Computed values

Ca3AlNSb2 (space group Immm) was studied in r2SCAN meta-GGA, where its density equals 4.153 g/cm³, its mean distance to the nearest neighbour equals 2.552 Å, its lattice constant a equals 4.185 Å, its lattice constant b equals 4.784 Å, its lattice constant c equals 16.17 Å and its mean distance from the Al site to its 2 nearest neighbours equals 2.092 Å.

PtCu6Al (space group P-6m2) was studied in r2SCAN meta-GGA, where its density equals 10.14 g/cm³, its mean distance to the nearest neighbour equals 2.568 Å, its lattice constant a equals 5.192 Å, its lattice constant c equals 4.233 Å and its mean distance from the Al site to its 12 nearest neighbours equals 2.597 Å.